Simulation summary

An In atom (bonded to 5 O; 3.58 Å from the defect) at an O vacancy holding one H (charge -1; as H on metal; the missing O was bonded to 2 In and 1 Ga; nearest metals In at 1.8 Å, Ga at 2.1 Å, In at 2.4 Å, In at 3.5 Å and Ga at 3.5 Å) in amorphous InGaZnO4 (cooled at 270 K/ps) was studied in r2SCAN meta-GGA (remark: such values missed their lab check, which had only other elements; a learned potential made the glass; it may ionize in a larger cell; metals trap two of the electrons, and in HSE06 such forms are almost never as stable as charge +1), where its quadrupole coupling C_Q of ¹¹⁵In equals 211 MHz and its field-gradient asymmetry η equals 0.39.